First-principles data

bare Mo(110), surface Mo atom (bonded to 10 Mo, and to Al of the adsorbate; 0.1 Å below the adsorbate-free surface's top heavy atom) beside the adsorbed product of the step AlHMe2 → AlMe2* + H*, coverage 0.89 per nm² by r²SCAN+rVV10 (remark: the product may have lower forms) → shortest bond length Mo-Mo 2.61 Å, longest bond length Mo-Mo 3.25 Å, bond length Mo-Al (to the adsorbate) 2.69 Å